Calculated properties

PBE predicts that neutral interstitial Ga in trigonal ordered Ga0.5Al0.5N (space group #156) (36-atom cell, from the pure elements) has a formation energy of 8.98 eV.

MACE-MPA-0 (machine-learned potential) predicts that neutral antisite Sr on the Sn sublattice in tetragonal Sn2Ag2Sr (space group #139) (25-atom cell, from the pure elements) has a formation energy of 0.65 eV.